Computed values

When orthorhombic Hf4Cu4Ge2Si2Bi3Sb (Fmm2) is calculated with r2SCAN, the avg. distance from Bi to its 8 NNs is 2.858 angstrom.
When monoclinic Fe2Bi3SbF16 (Cm) is calculated with HSE06, the avg. distance from Bi to its 8 NNs is 2.435 angstrom and the avg. distance from Sb to its 8 NNs is 2.420 angstrom.